Calculated properties

r²SCAN+rVV10 run on initially bare amorphous Al₂O₃ surface after substitution of 2 Cl for each of 5.4 O atoms per nm², 1.11 nm² slab cell (remark: a rebuilt layer, which a real surface needn't reach; from a provisional projection; one patch of a glass that a learned potential made) finished: initial mean ICOHP of the Al–O back bonds that survive modification, for surface Al that ends up lifted and bonded to 3 added Cl = -6.84 eV, bond-averaged ICOHP after modification between a lifted surface Al bound to 3 added Cl and the O neighbours to which it is still back-bonded = -5.08 eV
DFT-r2SCAN run on zinc-blende InP, phosphorus antisite on the indium site adjacent to a selenium substitutional on phosphorus (P_In–Se_P), q = +1 finished: Bader effective charge of an individual P atom at a distance of 1.6 Å from the defect center = 0.09 e, 3-atom average of the P net atomic charge (Bader) at 3.1 Å from the defect center = -0.58 e, 3-atom average of the In net atomic charge (Bader) at 3.4 Å from the defect center = 0.86 e, 6-atom average of the In net atomic charge (Bader) at 4.3 Å from the defect center = 0.83 e, 3-atom average of the P net atomic charge (Bader) at 5.3 Å from the defect center = -0.81 e
PBE0-D3(BJ) on r²SCAN+rVV10 geometries run on amorphous Zn2SiO4, reaction Zn-O + NH3 → Zn-NH2 + H-O of one molecule with one Zn-O bond, at one 2.01 Å bond picked for a low transition state and for a low product, with the attacked Zn bonded to 4 O, and the leaving O to 1 Si and 2 Zn at angles of 94° and 143° to the bond (remark: a learned potential made the glass; leaves out any barrier to the bond's final parting) finished: calculated Eg(Γ) at the transition state = 4.83 eV
HSE06 on r²SCAN+rVV10 geometries run on P21/c ZrO₂ with 6.25% of the cations replaced by Ge and 6.25% by Ti, zero stress, one Zr₂₈Ge₂Ti₂O₆₄ special quasirandom structure (SQS) (remark: not checked against measurements; the polar phase is strongly distorted) finished: ΔE vs. Pca2_1 = -43.5 meV per formula unit
DFT-r2SCAN run on amorphous Ga-Zn mixed oxide with a molar Ga-to-Zn ratio of 1:5, O atom (bonded to 4 Zn; 3.57 Å from the defect) at interstitial H (charge +1; as a hydroxyl; nearest metals Zn at 2.4 Å, Zn at 2.5 Å, Zn at 2.6 Å, Zn at 2.8 Å and Zn at 2.8 Å) (remark: such values missed their lab check; a learned potential made the glass) finished: ¹⁷O NMR quadrupolar coupling parameter C_Q = -2.36 MHz, electric-field-gradient (EFG) asymmetry η = 0.76
DFT-r2SCAN run on cobalt impurity at the CSL Σ9 (221)[11̄0] symmetric tilt boundary in fcc iridium, solute swapped for an Ir atom 3.7 Å from the plane of the boundary, one per 0.89 nm² of boundary area (remark: this method missed its lab check) finished: ΔE_seg (bulk Ir substitutional reference, negative = exothermic segregation) = -0.11 eV
rev-vdW-DF2 run on the reaction AlH(CH3)Cl* → AlH(CH3)* + Cl* on Al-terminated Ni2Al3(10-11) (remark: this method missed its lab check; an earlier saddle may be higher) finished: transition-state energy relative to the adsorbed reactant = 0.24 eV, energy of the activated complex relative to the reactant in the gas phase = -2.06 eV
LC-ωPBE-D3(BJ)/SMD//B3LYP-D4 run on the aqueous cleavage of the Si-O bond of Si(OSiH3)3-OSiH3 (a cluster model of SiO2) by HF with HCl, 3 further explicit waters, etchant at 1 mol/L, its parts already together, an alternative to the lowest path found, associative path (remark: this method missed its lab check) finished: Gibbs free energy barrier at 25 °C (largest rise from the reactants or any preceding minimum) = 80.6 kJ mol⁻¹
DFT-r2SCAN run on zinc-blende SiGe, nickel substitutional on silicon (Ni_Si), chemically ordered alloy, most stable configuration at every charge state (remark: the same atoms are lower as another defect; the spin is unsure; not checked against measurements) finished: (0/+1) defect level above the top of the valence band = 0.01 eV, pressure coefficient of ε(+1/0) − EV = 0 meV/GPa, pressure coefficient of the depth of the (+1/0) charge transition level below the conduction band edge = -18 meV/GPa
DFT-HSE06 run on Ge₄SeS₃ (space group P1̄), boron substitutional on germanium (B_Ge), ordered alloy, Wyckoff position 2i, coordination 2 S + 1 Se, d_avg = 2.47 Å, Δμ = 0 relative to the pure elements (remark: a lower state may be missing; not checked against measurements) finished: defect formation energy at mid-gap = 0.95 eV, q minimizing the formation energy E_f(q) at EF = Eg/2 above the VBM = 1 e, formation energy E_f of the defect with charge +1 for a Fermi level at the top of the valence band = 0.13 eV, formation energy E_f of the defect with charge -1 for a Fermi level at the top of the valence band = 2.30 eV
DFT-HSE06 run on tetragonal rutile SnO₂, nickel substitutional on tin (Ni_Sn), charge +1, spin 1/2, about C2v symmetry, nucleus: O with 1 Ni at 1.91 Å and 2 Sn at 2.09 to 2.11 Å, 2.66 Å from the atom with the most spin, mean of 4 alike finished: PAW-sphere p spin population of the atom = 0.021 electrons
r²SCAN+rVV10 run on Re_5 on single-layer MoTe₂, lowest-energy geometry found, no chemical reaction with the support (remark: this method missed its lab check; rests on an intact structure that is metastable against reacting with the surface; the program warned about an electronic state) finished: E/atom above the bulk metal = 3.62 eV, cluster binding energy per atom with respect to atoms in vacuum (> 0 if bound) = 4.34 eV, E_3 + E_2 − EN (adsorbed clusters, N the total number of atoms) = 5.43 eV
HSE06-D3(BJ)//r²SCAN+rVV10 with a ωB97M-V cluster correction run on β-Si₃N₄(0001) with surface group densities of 6.0 nm⁻² for NH₂ and 6.0 nm⁻² for NH, etch step (*N)2Si(OH)2 + H2O(g) + H2O(g) → (*N)Si(OH)3 + *NH + H2O(g) (H2O breaking the Si-N back bond, with a second H2O as the proton's relay; once the site has reacted with 1 H2O; the site also has a dative bond to *NH2), A_cell = 1.50 nm² (remark: not checked against measurements; a better way to the gas may need less; includes the relief of any strain from the step before; other bonds change too) finished: desorption energy E_des of the volatile product = 0.72 eV
DFT-PBEsol run on single Co adatom on one layer of pseudomorphic Re on Ru(0001) (remark: the same calculation in r2SCAN+rVV10 missed its lab check on metal adatoms; the added element's arrangement is assumed) finished: Eb of the adatom relative to the free atom (negative = bound) = -5.184 eV
r²SCAN+rVV10 with HSE06 band edges run on sphalerite-type CdTe, chromium substitutional on cadmium (Cr_Cd) (remark: this method missed its lab check) finished: highest thermodynamically stable charge state = 1 e, lowest value of q among the stable charge states = -1 e
rev-vdW-DF2 run on bare TiN(100), ordered monolayer of the alcohol C4H10O (R-OH → RO* + ½ H2, R = butyl), 3.2 molecules per nm², 2 per cell (remark: this kind of calculation missed its lab check; such tilts were far too large) finished: average chain tilt angle with respect to the surface normal = 81 degrees